| Compound | Space group | Method | Result |
|---|---|---|---|
| hexagonal Sc6TcTl2 | P-62m | r2SCAN | mean Bader basin volume V_Bader of Sc 13.8 Å^3; mean Bader basin volume V_Bader of Tc 40.2 Å^3; mean Bader basin volume V_Bader of Tl 40.3 Å^3 |
| tetragonal Rb2SrNp2O7 | I4/mmm | r2SCAN | E_hull 52 meV/atom; cohesive energy per atom 5.62 eV/atom; crystal density 6.65 g/cc; formation energy per atom including spin-orbit coupling -2.977 eV/atom |